Computed values

## hexagonal Ti2In (P6_3/mmc)
LDA results
remark: doubtful: it includes the strain energy of another functional's geometry
formation energy: -0.2 eV/atom

## UB2C (Pmma), (001) surface, 8.1 Å film
HSE06 results
calculated band gap: 0.0 eV
measured: bulk UB2C (β, rhombohedral, R-3m): band gap 0 eV (a metal, no gap)

## orthorhombic HfPdSb (Pnma)
MS-PBEl results
density of states within about 0.4 eV of the Fermi level: 0.415 states/eV per atom

## B2NP (Pmc21), (110) surface, 7.5 Å film
HSE06 results
ionization potential: 5.7 eV

## Ge2Si (P2/m), (100) surface, 10.3 Å film, hydrogen-capped
HSE12s results
calculated smallest direct gap: 1.886 eV

## chalcopyrite silver indium sulfide, Nb substituting for In (Nb_In), 1 of 10 replaced
optB88-vdW results
remark: doubtful: the moment doesn't fit the electron count, so bands are partly filled on this k-mesh
net spin moment of the cell: 1.896 μB
largest spin moment on one atom: 1.088 μB

## hexagonal Rb2NaP(10-10) surface (P6_3/mmc), 9.1 Å slab
r²SCAN+SOC results
remark: doubtful: it includes the strain energy of another functional's geometry
surface energy: 0.4 J/m2

## monoclinic Ni3Cu4(001) surface (C2/m), 15.6 Å slab
PBEsol results
density of states within about 0.2 eV of the Fermi level: 1.012 states/eV per atom
spin polarisation near the Fermi level: -28.33 %
largest spin moment on one atom: 0.354 μB